{"formula": "LaNRh", "sg": "P42/mmc, no. 131", "xc": "DFT-r2SCAN", "absorption cross section per unit volume of a small sphere in water from 400 to 700 nm [μm²/μm³]": 23, "absorption cross section per unit volume of a small sphere in water from 700 to 1350 nm [μm²/μm³]": 5.7}
{"formula": "SrScPt2Zn2", "sg": "P-3m1", "xc": "DFT-r2SCAN", "occupation n_3d per Sc atom": 1.9, "Sc 3d-band center vs. EF (occupied states) [eV]": -2.69, "occupation n_5d per Pt atom": 9.3, "Pt 5d-band center vs. EF (occupied states) [eV]": -3.27, "occupation n_3d per Zn atom": 10, "Zn 3d-band center vs. EF (occupied states) [eV]": -7.42}
{"formula": "Ca3RhSr", "sg": "P-1, no. 2", "xc": "DFT-r2SCAN", "modulus of elasticity in shear [GPa]": 11.2, "Young's modulus [GPa]": 28.4, "Poisson's ratio ν": 0.27, "mass per unit volume [g/cm3]": 2.87, "hydrostatic bulk modulus [GPa]": 20.0, "universal anisotropic index": 0.77}
{"formula": "TiRhIrAl", "sg": "F-43m", "xc": "DFT-r2SCAN", "absolute local spin moment on Rh including SOC [μ_B]": 0.45, "absolute local spin moment on Ir including SOC [μ_B]": 0.21, "net spin moment μS from a spin-orbit calculation [μB per formula unit]": 0.80}
{"formula": "In3O7W", "sg": "P1, no. 1", "xc": "r2SCAN+U", "hole effective mass at 12° from the normal to the ac plane [m₀]": 10, "hole effective mass at 18° from the a axis [m₀]": 24, "effective hole mass along a direction tilted 19° from the c axis [m₀]": 27}
{"formula": "Au2Ba3In9", "sg": "Immm, no. 71", "xc": "DFT-r2SCAN", "V/N [A^3/atom]": 28.2}
{"formula": "lanthanum rhodium oxide", "sg": "Pnma, no. 62", "xc": "DFT-r2SCAN", "11 component of the elastic stiffness tensor in Voigt notation [GPa]": 236, "12 component of the elastic stiffness tensor in Voigt notation [GPa]": 126, "13 component of the elastic stiffness tensor in Voigt notation [GPa]": 186, "22 component of the elastic stiffness tensor in Voigt notation [GPa]": 346, "23 component of the elastic stiffness tensor in Voigt notation [GPa]": 135, "33 component of the elastic stiffness tensor in Voigt notation [GPa]": 251}
{"formula": "Br6Cs2LiNi", "sg": "P-3m1, no. 164", "xc": "DFT-HSE06", "calculated energy gap for one spin direction [eV]": 3.17}
{"formula": "Al3Ir4Mn", "sg": "Pmmm, no. 47", "xc": "DFT-r2SCAN", "V/N [A^3/atom]": 13.6}
{"formula": "C9H14Br4", "sg": "P-1, no. 2", "xc": "r2SCAN+rVV10 shifted to the HSE06 gap", "refractive index at 589 nm at 23° to the c axis": 1.75, "refractive index n at 32° from [010] (λ = 589 nm)": 1.77, "refractive index at 589 nm in a direction 33° from the a axis": 1.80}
{"formula": "ordered In0.4Ga0.6", "sg": "R-3m, no. 166", "xc": "DFT-r2SCAN", "absorption cross section per unit volume of a small sphere in water from 400 to 700 nm [μm²/μm³]": 4.7, "absorption cross section per unit volume of a small sphere in water from 700 to 1350 nm [μm²/μm³]": 1.5}
{"formula": "C3Ca2Ni5", "sg": "P4/mbm, no. 127", "xc": "DFT-r2SCAN", "width of the energy range where the principal components of Re ε differ in sign [eV]": 0.00, "mean imaginary dielectric constant ε₂ due to interband transitions at wavelengths of 800 to 2500 nm": 28}
{"formula": "C17H14Cu2I2NP", "sg": "P-1, no. 2", "xc": "DFT-HSE06", "calculated bandgap [eV]": 2.76}
{"formula": "AgCd2AlO4", "sg": "I-42m", "xc": "r2SCAN + SOC", "VB spin splitting [meV]": 15, "conduction band spin-splitting energy [meV]": 0.00}
{"formula": "Ag2AuMg4", "sg": "R-3m, no. 166", "xc": "DFT-r2SCAN", "modulus of elasticity in shear [GPa]": 31.8, "Young's modulus [GPa]": 81.3, "Poisson's ratio ν": 0.28, "mass per unit volume [g/cm3]": 6.17, "hydrostatic bulk modulus [GPa]": 60.5, "universal anisotropic index": 0.15}
{"formula": "MoSc2", "sg": "C2/m, no. 12", "xc": "DFT-r2SCAN", "modulus of elasticity in shear [GPa]": 43.0, "Young's modulus [GPa]": 110, "Poisson's ratio ν": 0.27, "mass per unit volume [g/cm3]": 4.87, "hydrostatic bulk modulus [GPa]": 80.3, "universal anisotropic index": 0.54}
{"formula": "MgCdSn2P4", "sg": "I-4", "xc": "r2SCAN+rVV10", "average QTAIM charge of Mg [e]": 1.62, "average QTAIM charge of Cd [e]": 0.63, "average QTAIM charge of Sn [e]": 1.06, "average QTAIM charge of P [e]": -1.09}
{"formula": "ZrMnFeSi2", "sg": "I-4m2", "xc": "DFT-r2SCAN", "modulus of elasticity in shear [GPa]": 79.8, "Young's modulus [GPa]": 200, "Poisson's ratio ν": 0.25, "mass per unit volume [g/cm3]": 5.96, "hydrostatic bulk modulus [GPa]": 136, "universal anisotropic index": 1.4}
{"formula": "AuNiPd14", "sg": "Amm2, no. 38", "xc": "DFT-r2SCAN", "absolute local spin moment on Ni including SOC [μ_B]": 1.27, "absolute local spin moment on Pd including SOC [μ_B]": 0.35, "net spin moment μS from a spin-orbit calculation [μB per formula unit]": 5.86}
{"formula": "BaCoLaO4", "sg": "P212121, no. 19", "xc": "r2SCAN+U shifted to the HSE06 gap", "n∞": 2.08, "clamped-ion dielectric permittivity ε(∞)": 4.33, "RI at 589 nm": 2.15, "long-wavelength birefringence": 0.019, "birefringence at 589 nm": 0.030, "Abbe no.": 18}
{"formula": "Br3ClCs2Hg", "sg": "Immm, no. 71", "xc": "r2SCAN+rVV10", "V/N [A^3/atom]": 37.4}
{"formula": "KPbTbCl6", "sg": "P-31c", "xc": "r2SCAN+rVV10", "basal-plane hole effective mass [m₀]": 12, "mh* (∥ c) [m₀]": 14}
{"formula": "Au3Pt", "sg": "C2/m, no. 12", "xc": "DFT-r2SCAN", "worst-axis ρ0λ [×10⁻¹⁶ Ω m²]": 11.8}
{"formula": "O16P4V3", "sg": "P21/c, no. 14", "xc": "r2SCAN+U", "46 component of the elastic stiffness tensor in Voigt notation [GPa]": 9.0}